Calculated properties

compound & symmetry & method & result \\
\hline
Tl$_{7}$Ni$_{2}$F$_{11}$ & I4/mmm, No. 139 & r2SCAN+U & crystal density 7.93 g/cm^3; signed distance to the hull of all other phases (positive above) 23 meV per atom \\
SrCrHO$_{2}$ & C222$_{1}$, No. 20 & PBE & crystal density 4.86 g/cm^3; signed distance to the hull of all other phases (positive above) 16 meV per atom; E$_{coh}$ 4.66 eV/atom \\
CsRbTc$_{2}$Cl$_{6}$ & Fm$\bar{3}$m, No. 225 & r²SCAN & crystal density 3.64 g/cm^3; signed distance to the hull of all other phases (positive above) 244 meV per atom; E$_{coh}$ 3.47 eV/atom \\
L21 Ru$_{2}$FeSi & - & PBE & crystal density 9.23 g/cm^3; signed distance to the hull of all other phases (positive above) -29 meV per atom; E$_{coh}$ 6.09 eV/atom; D(E$_{F}$) 0.68 per eV per atom \\